First-principles data

compound	case	functional	remark	quadrupolar coupling C_Q(²H) [MHz]	quadrupolar asymmetry parameter ηQ
amorphous InGaZnO4 (cooled at 3 K/ps)	H atom (of a hydroxyl; nearest O at 0.968 and 2.64 Å; its O has Ga at 2.03 Å (which has 5 O), In at 2.26 Å (6 O), Zn at 2.38 Å (5 O)) at interstitial H (charge +1; as a hydroxyl; nearest metals Ga at 2.5 Å, Zn at 2.7 Å, Zn at 2.7 Å, In at 2.8 Å and Zn at 2.8 Å)	HSE06 on r²SCAN geometries	such values missed their lab check, which had only other elements; a learned potential made the glass	0.301	0.02